DFT results

Within r²SCAN, LaHfNbN3 (P2_1/m, #11) is found to have a cell volume per atom of 13 Å³/atom.
Within r²SCAN, CaAg2SnS4 (I222, #23) is found to have an elastic stiffness constant C44 of 4.0 GPa, an elastic stiffness constant C55 of 8.6 GPa and an elastic stiffness constant C66 of 2.9 GPa.
Within r²SCAN, RbCu4Se3 (P4/mmm, #123) is found to have a shear modulus of 17.1 GPa, a Young's modulus of elasticity of 45.5 GPa, a transverse contraction ratio of 0.33, a density ρ of 5.94 g cm⁻³, a hydrostatic bulk modulus of 44.6 GPa and a universal anisotropy index (5G_V/G_R + K_V/K_R − 6) of 0.91.
Within r2SCAN+rVV10, Sr3Sc2O5Br2 (I4/mmm, #139) is found to have a bulk modulus of 65 GPa.